Calculated properties

Calculations on LuCo2Ge2 (lutetium cobalt germanide) in Fmmm with PET-OMat-S (machine-learned potential) yield a volume of 15 Å³ per atom.